Computed values

Task: estimate the rev-vdW-DF2 result for the reaction Mo((CH3)3CN)2(N(CH3)2)* → Mo((CH3)3CN)(N(CH3)2)* + (CH3)3CN* on Si-terminated Mo5Si3(110) (remark: this method missed its lab check).
Answer: activation energy from the adsorbed reactant 0.16 eV

Task: estimate the RPBE//rev-vdW-DF2 result for the reaction CH3CH2I* → C2H5* + I* on Mo(110) precovered with 1.1 PhMe per nm² (1.75 nm² cell) (remark: further bonds break past the saddle).
Answer: activation energy from the adsorbed reactant 0.23 eV and activation energy of the reverse reaction from the separately adsorbed products 1.92 eV

Q: What does optB88-vdW//rev-vdW-DF2 give for the reaction Ru(Me-amd)2(CO)2* → Ru(Me-amd)2(CO)* + CO* on Ru(0001) precovered with 7.5 O per nm² (1.59 nm² cell, Me-amd: N,N'-dimethylacetamidinate) (remark: the same calculation in rev-vdW-DF2 missed its lab check on clean surfaces' barriers; the barrier may be far too high, as the path may not begin at the reactant's lowest pose)?
A: The activation energy from the adsorbed reactant is 0.79 eV and the transition-state energy relative to the gas-phase reactant is -2.67 eV.

Task: estimate the r2SCAN+rVV10//rev-vdW-DF2 result for H2(ad) → 2 H(ad) on the Me-amd-precovered Ir(111) surface, 2.5 Me-amd per nm² (1.61 nm² cell, Me-amd: N,N'-dimethylacetamidinate) (remark: the same calculation in rev-vdW-DF2 missed its lab check on clean surfaces' barriers; the saddle is mainly another motion than the bond's breaking).
Answer: activation energy from the adsorbed reactant 0.20 eV, activation energy of the reverse reaction from the separately adsorbed products 1.33 eV and transition-state energy relative to the gas-phase reactant 0.10 eV

Task: estimate the RPBE//rev-vdW-DF2 result for the TaF* → Ta* + F* step on Al-terminated Al3Ta(110) carrying a preadsorbed fluorine density of 8.6 per nm² (1.4 nm² cell) (remark: the surface itself rearranges; the layer rearranges into a higher form than its reference, and a lower one may exist; the barrier may be too high, as the path starts above the reactants' lowest state; the saddle has no imaginary mode on a rigid slab).
Answer: activation energy from the adsorbed reactant 2.62 eV

Q: What does RPBE//rev-vdW-DF2 give for the elementary step CH3CH(CH3)OH(ad) → CH3C(CH3)OH(ad) + H(ad) on acac-modified Rh(111) (ligand density 1.9 nm⁻²) (1.57 nm² cell, acac: acetylacetonate) (remark: the barrier may be too high, as the path starts above the reactants' lowest state; the reactant is unbound in this method, so this means little)?
A: The activation energy from the adsorbed reactant is 1.38 eV.

Q: What does rev-vdW-DF2 give for the reaction cyclo[CH(SiI)CHCHCHCH]* → cyclo[CH(Si)CHCHCHCH]* + I* on Ni/Si-terminated NiSi(010) (axes b < a < c) (remark: this method missed its lab check; the saddle has no imaginary mode on a rigid slab)?
A: The activation energy from the adsorbed reactant is 0.26 eV.

Task: estimate the rev-vdW-DF2 result for the reaction SiCl3I* → SiCl2I* + Cl* on Co/Si-terminated CoSi2(110) (remark: this method missed its lab check; a lower path, on which other bonds change too, may exist).
Answer: activation energy from the adsorbed reactant 0.75 eV and transition-state energy relative to the gas-phase reactant 0.04 eV

Task: estimate the RPBE//rev-vdW-DF2 result for the dissociation of adsorbed NH3 into adsorbed NH2 and H on Al/Co-terminated CoAl(110) with 3.3 preadsorbed I atoms per nm² (0.91 nm² cell).
Answer: activation energy from the adsorbed reactant 1.04 eV, activation energy of the reverse reaction from the separately adsorbed products 1.37 eV and transition-state energy relative to that on the clean surface, both referenced to the gas phase -0.08 eV

Q: What does RPBE//rev-vdW-DF2 give for the reaction Al(N(CH3)2)2(acac)* → Al(N(CH3)2)2* + acac* on Al-terminated Ni2Al3(10-11) (acac: acetylacetonate) (remark: the saddle has no imaginary mode on a rigid slab)?
A: The activation energy from the adsorbed reactant is 0.95 eV and the transition-state energy relative to the gas-phase reactant is -0.26 eV.

Task: estimate the rev-vdW-DF2 result for the reaction SiH2I2* → SiH2I* + I* on Si-terminated tetragonal MoSi2(112) precovered with 2.4 (CH3)3CN per nm² (1.65 nm² cell) (remark: this method missed its lab check on clean surfaces' barriers).
Answer: activation energy from the adsorbed reactant 0.48 eV and activation energy of the reverse reaction from the separately adsorbed products 1.48 eV

Q: What does rev-vdW-DF2 give for hydrogen transfer from adsorbed Ta(CH3)2(NH)Cl2 to the N-terminated ε-TaN(10-11) surface to form adsorbed Ta(CH3)2NCl2 (remark: this method missed its lab check; the barrier may be far too high, as the path may not begin at the reactant's lowest pose)?
A: The activation energy from the adsorbed reactant is 0.95 eV.